DFT results

[r2SCAN+D3(BJ)] F5Rb2Ti(100) in Immm, 10.0 Å thick: electron affinity = 1.40 eV
[GAM] AsBr6Fr2Na(110) in Fm-3m, 7.8 Å thick: electron affinity = 3.05 eV
[PBEsol] ordered InP0.75As0.25, (11-20) film, ≈10-Å-thick layer, film plane {110} in the underlying cubic frame, outermost As exchanged for N: electron affinity = 4.32 eV
[r2SCAN+D3(BJ)] STeW in Pm, sheet, 1 ML: electron affinity = 3.76 eV
[r2SCAN+rVV10] Cu2MoSe4 in I-42m, sheet, 4-layer slab: electron affinity = 4.42 eV
[PBEsol] Cd3MgS6Zn2, (10-10) film, approximately 12 Å in thickness, {11-20}-oriented in the parent hexagonal frame, selenium in place of the outermost sulfur: electron affinity = 4.04 eV
[PBEsol+D3] ordered In0.4Ga0.6Sb(100) in I-4m2, 8.9 Å thick: electron affinity = 3.87 eV
[LDA+U] F4MnZn(010) in P21/c, 4.8 Å thick (remark: not the ground state): electron affinity = 4.60 eV